Calculated properties

formula & symmetry & case & method & remark & result \\
\hline
Pb2CdO2Cl2 & C2/m & - & r2SCAN+rVV10 & - & phonon contribution to the Helmholtz free energy (T = 50 K) 33 meV/atom; phonon contribution to the Helmholtz free energy (T = 100 K) 28 meV/atom; phonon contribution to the Helmholtz free energy (T = 200 K) 5 meV/atom; phonon contribution to the Helmholtz free energy (T = 298 K) -28 meV/atom; phonon contribution to the Helmholtz free energy (T = 600 K) -171 meV/atom; phonon contribution to the Helmholtz free energy (T = 1000 K) -419 meV/atom \\
ZnGaAlTe₂Se₂ & P1 & - & r2SCAN + spin-orbit coupling & - & undoped Seebeck coefficient at 900 K in the density-of-states scattering model -475 μV/K \\
ZnSe₂O₅ & Pbcn & - & r2SCAN meta-GGA & - & maximum phonon frequency 895 1/cm; average phonon frequency 343 1/cm; equivalent Debye temperature for the first phonon frequency moment 658 K; largest phonon DOS gap 94 1/cm; phonon zero-point energy E_ZP 63.8 meV/atom; specific heat at constant volume at 298 K 0.510 J/g·K \\
CaCuScSe₃ (calcium copper scandium selenide) & P2₁/m & electron transport & HSE06 + spin-orbit coupling & - & peak τ-scaled power factor σS²/τ at 300 K 6.7 ×10¹⁰ W/(m K² s); peak τ-scaled power factor σS²/τ at 600 K 13 ×10¹⁰ W/(m K² s); peak τ-scaled power factor σS²/τ at 900 K 19 ×10¹⁰ W/(m K² s) \\
GaGeSe & R-3m & - & r2SCAN+rVV10 & - & Ga phonon band center 169 1/cm; Ge phonon band center 202 1/cm; Se phonon band center 145 1/cm \\
Y4Te3Se4 & C2/m & holes & HSE06 + spin-orbit coupling & - & thermopower at 900 K for a doping level of 1e+18 cm⁻³ 735 μV/K; thermopower at 900 K for a doping level of 1e+19 cm⁻³ 537 μV/K; thermopower at 900 K for a doping level of 1e+20 cm⁻³ 339 μV/K; thermopower at 900 K for a doping level of 1e+21 cm⁻³ 145 μV/K \\
Sr3(BO3)2 & R-3c & - & r2SCAN meta-GGA & - & dν/dP of the highest-wavenumber mode 3.9 cm-1/GPa; −∂ln ν/∂ln V for the topmost phonon mode 0.22; minimum mode Grüneisen parameter γ_min (ω ≥ 50 cm-1) -0.25; bulk modulus 70 GPa \\
CuAuSe2S2 & P21/m & - & r2SCAN meta-GGA & - & rms displacement u_rms of Cu along [100] at T = 298 K 0.140 Å; b-axis RMS displacement of Cu at 298 K 0.112 Å; rms vibrational amplitude of copper in the c direction at 298 K 0.110 Å; rms displacement u_rms of Au along [100] at T = 298 K 0.101 Å; b-axis RMS displacement of Au at 298 K 0.087 Å; rms vibrational amplitude of gold in the c direction at 298 K 0.087 Å \\
Ba(AsF₆)₂ & P1 & - & r2SCAN and r2SCAN+rVV10 & - & highest linear electro-optical (Pockels) coefficient 1.96 pm/V; maximum electro-optic figure of merit n³r 5.70 pm/V; largest n³r divided by the dielectric constant along the field 1.17 pm/V \\
BiAsTeSe₂ & R3m & - & r2SCAN+rVV10 & - & mean force-constant self-term for Bi 91 N/m; mean force-constant self-term for As 69 N/m; mean force-constant self-term for Te 82 N/m; mean force-constant self-term for Se 73 N/m \\
cubic K₂SnBr₆ & - & - & r2SCAN and r2SCAN+rVV10 & has imaginary modes & electronic part of the relative permittivity (ε_el) 3.35; refr. index 1.83; double refraction 0.000; electronic zero-frequency reflectivity R(0) 0.086; electronic contribution to the polarizability 30.3 Å³ per formula unit; highest polar LO phonon frequency 242 1/cm \\
NaBr·2H2O & P21/c & holes & r2SCAN + spin-orbit coupling & The holes are so heavy that they may hop rather than move in bands, which the calculation assumes & thermopower at 600 K for a doping level of 1e+18 cm⁻³ 802 μV/K; thermopower at 600 K for a doping level of 1e+19 cm⁻³ 603 μV/K; thermopower at 600 K for a doping level of 1e+20 cm⁻³ 405 μV/K; thermopower at 600 K for a doping level of 1e+21 cm⁻³ 206 μV/K \\
ZnAl₂SeS₃ & P1 & - & r2SCAN meta-GGA & - & static relative permittivity 8 \\
ZrTe3 & P21/m & - & PBEsol + spin-orbit coupling & - & ħΩ_p 3.7 eV; rms Fermi velocity 0.72 ×10⁶ m/s; spin-summed Fermi-level DOS 0.29 per eV per atom; dimensionless electron–phonon coupling (EPC) strength λ 0.36; electron–phonon transport coupling constant λ_tr 0.48; phonon energy at which the cumulative transport electron-phonon coupling reaches half its total 12 meV \\
MgHf(SO₄)₃ & R3c & - & r2SCAN meta-GGA & has imaginary modes & softest phonon mode frequency (negative if unstable) -34 1/cm; maximum phonon frequency 1381 1/cm \\
LaAcO₂Te & I4mm & for T = 600 K & r2SCAN meta-GGA & - & phonon thermal conductivity (κ_ph) 3.1 W/m-K; lattice thermal conductivity without isotope scattering 3.1 W/m-K; κ_L at 100 nm grain size 2.5 W/m-K; phononic thermal diffusivity 1.8 mm²/s; volumetric heat capacity at constant volume 1.71 MJ/(m³ K); C_v-weighted anharmonic phonon linewidth as % of frequency 3.5 \\
Y₆SeO₁₂ & R-3 & - & r2SCAN meta-GGA & - & rms vibrational amplitude of yttrium in the c direction at 298 K 0.064 Å; rms displacement of Y perpendicular to c at 298 K 0.065 Å; rms vibrational amplitude of selenium in the c direction at 298 K 0.054 Å; rms displacement of Se perpendicular to c at 298 K 0.054 Å; rms vibrational amplitude of oxygen in the c direction at 298 K 0.074 Å; rms displacement of O perpendicular to c at 298 K 0.076 Å \\
Zn₂(TeO₃)F₂ & Pnma & - & r2SCAN meta-GGA & - & maximum phonon frequency 809 1/cm; average phonon frequency 296 1/cm; equivalent Debye temperature for the first phonon frequency moment 568 K; largest phonon DOS gap 114 1/cm; phonon zero-point energy E_ZP 55.1 meV/atom; specific heat at constant volume at 298 K 0.477 J/g·K \\
GaP & P42/mnm & - & r2SCAN meta-GGA & - & specific heat at constant volume at 298 K 0.433 J/g·K \\
SrB4O6F2 & P-1 & electrons & r2SCAN + spin-orbit coupling & - & thermopower at 600 K for a doping level of 1e+18 cm⁻³ -528 μV/K; thermopower at 600 K for a doping level of 1e+19 cm⁻³ -332 μV/K; thermopower at 600 K for a doping level of 1e+20 cm⁻³ -151 μV/K \\
ordered Ba₀.₂₅Sr₀.₇₅S & P4/mmm & for T = 600 K & r2SCAN+rVV10 & - & lattice thermal conductivity along the a axis 3.5 W/m-K; κ_L,b 3.5 W/m-K; c-axis lattice thermal conductivity 2.5 W/m-K \\
β-SnS & Cmcm & holes & HSE06 + spin-orbit coupling & - & thermopower at 900 K for a doping level of 1e+18 cm⁻³ 272 μV/K; thermopower at 900 K for a doping level of 1e+19 cm⁻³ 325 μV/K; thermopower at 900 K for a doping level of 1e+20 cm⁻³ 167 μV/K \\
Yb(OH)₂Cl & Pnma & for T = 300 K & r2SCAN+rVV10 & - & v_median of heat carriers along the axis of largest κ 1.9 km/s; median lifetime of heat-carrying phonons along the direction of highest thermal conductivity 6.3 ps \\
ordered Mg₀.₂₅Cd₀.₇₅Te & Amm2 & - & r2SCAN meta-GGA & - & constant-volume temperature coefficient of the bandgap at 300 K -0.39 meV/K; constant-volume zero-point band-gap renormalisation -45 meV; vibrational correction to the static bandgap at 300 K without lattice expansion -141 meV \\